{"compound": "CdMgS2", "space_group": "Pmn21", "system": "-2.4% uniaxial strain along [001]", "method": "PBEsol", "calculated smallest direct gap [eV]": 1.974}
{"compound": "half-Heusler TaPtGa", "system": "[110] axis strained uniaxially by +2%", "method": "DD-RSH-CAM", "calculated smallest direct gap [eV]": 1.054}
{"compound": "Ti2ZrS5Se", "space_group": "P3m1", "method": "HSE06", "calculated smallest direct gap [eV]": 0.528}
{"compound": "orthorhombic HgCd₂Te₃", "space_group": "Pmn2₁", "system": "in the unit cell of PbCd₂Te₃", "method": "HSE06", "calculated smallest direct gap [eV]": 1.508}
{"compound": "tetragonal MnGaSn", "space_group": "I4mm", "system": "in the unit cell of MnAlSn", "method": "HSE06", "calculated smallest direct gap [eV]": 1.730}
{"compound": "Zn3Ga2Se6", "space_group": "R3", "system": "-1% uniaxial strain along [0001]", "method": "LDA", "calculated smallest direct gap [eV]": 1.118}
{"compound": "tetragonal BeCd₃O₄", "space_group": "I4̄2m", "method": "HSE06", "calculated smallest direct gap [eV]": 1.614}
{"compound": "wurtzite BeSe", "space_group": "P63mc", "method": "DD-r²SCANH", "calculated smallest direct gap [eV]": 5.594, "measured": "BeSe (zincblende, F-43m): smallest direct gap = 5.5 eV (direct gap at zone centre)"}
{"compound": "PbCd3S4", "space_group": "Cm", "system": "+2% biaxial strain in the (100) plane", "method": "HSE06", "calculated smallest direct gap [eV]": 2.676, "energy relative to the unstrained cell [meV/atom]": 4.016, "mean in-plane stress, positive in tension [GPa]": 1.133}
{"compound": "monoclinic Y₂S₃", "space_group": "C2/m", "system": "in the unit cell of Sc₂S₃", "method": "TM", "calculated smallest direct gap [eV]": 1.399, "measured": "unstrained Y2S3 (monoclinic, P21/m): band gap = 2.58 eV"}
{"compound": "tetragonal MgI₂", "space_group": "I4̄2d", "method": "HSE06", "calculated smallest direct gap [eV]": 4.650}
{"compound": "CsBiTe2", "space_group": "R-3m", "method": "HSE06", "calculated smallest direct gap [eV]": 1.794}